Computed values

## Ba5Bi2Sb (#55)
r²SCAN+rVV10 results
mean atomic volume: 44 Å3/atom

## Ba2Mg3AlSn4 (#115)
r2SCAN results
shortest Mg–Sn distance: 2.84 Å
shortest Al–Sn distance: 2.90 Å
shortest Ba–Mg distance: 3.76 Å

## Li4Tb3BiS8 (#166)
HSE06 results
remark: 4f levels left out
calculated bandgap: 2.8 eV

## Y2Ni3AlSi4 (#115)
r2SCAN results
mean net atomic charge of Y from Bader analysis: 1.70 e
mean net atomic charge of Ni from Bader analysis: -0.91 e
mean net atomic charge of Al from Bader analysis: 1.85 e
mean net atomic charge of Si from Bader analysis: -0.63 e

## Sr5Ti4MoO15 (#65)
r²SCAN+U results
main component Vzz of the EFG tensor at Mo: 4.09 ×10²¹ V/m²
EFG asymmetry parameter η at the Mo site: 0.60
magnitude of the Mo quadrupole coupling constant: 2.18 MHz
highest Mo NQR frequency: 0.616 MHz

## Rb3LuP2 (Ibam)
r²SCAN+rVV10 results
E_hull: 9 meV per atom
cohesive energy: 3.16 eV per atom
crystallographic density Dx: 3.85 g/cm³

## Sr2SmCu2TaO8 (#123)
r2SCAN results
net moment of the non-4f electrons: 0.00 μB per formula unit

## Eu2Ge (Pnma)
r2SCAN results
imaginary dielectric function ε2 (interband only) at 0.5 eV: 35
imaginary dielectric function ε2 (interband only) at 0.75 eV: 22
imaginary dielectric function ε2 (interband only) at 1 eV: 13
imaginary dielectric function ε2 (interband only) at 1.25 eV: 8.6
imaginary dielectric function ε2 (interband only) at 1.5 eV: 10
imaginary dielectric function ε2 (interband only) at 2 eV: 15

## Pd3PtSb2 (Cmc21)
r2SCAN results
spectral width of the hyperbolic regime: 0.00 eV
absorptive part ε2 of the interband dielectric function averaged from 800 to 2500 nm: 43

## Er3Ru4Si12 (#64)
r2SCAN results
single-crystal elastic constant C44: 97.7 GPa
single-crystal elastic constant C55: 97.6 GPa
single-crystal elastic constant C66: 94.8 GPa

## In2SnBi (P4/mmm)
r²SCAN+rVV10 results
average volume of indium atoms by Bader partitioning: 25.2 Å^3
average volume of tin atoms by Bader partitioning: 28.8 Å^3
average volume of bismuth atoms by Bader partitioning: 31.3 Å^3

## Y3Pd2Ga9 (Immm)
r2SCAN results
σ_abs/V for a small spherical nanoparticle in water at λ = 400–700 nm: 12 μm²/μm³
σ_abs/V for a small spherical nanoparticle in water at λ = 700–1350 nm: 3.4 μm²/μm³